DFT results

compound, system, functional, remark, doping-induced shift of the vacuum level at the positive polar face relative to that at the negative polar face [eV]
unsupported 6-cation-layer (001) slab cleaved from ferroelectric o-HfO2 (Pca21), "polar axis c, 1×2 cell, with 2 × (OH⁻ added on the positive face and H⁺ added on the negative face), doped with 1 Al for Hf and 1 F for O per 52 Å² cell, dopants in the outermost cation layer at the polarization's negative face", r²SCAN+rVV10, not checked against measurements; sensitive to the arrangement of H, -1.07